Calculated properties

K2GaH5 [P4/mmm, #123], lattice parameters set to K2AlH5 values / PET-MAD-S 1.6+D3(BJ) (machine-learned potential) / min. optical phonon freq. at Γ (imag. as negative) 96.95 cm-1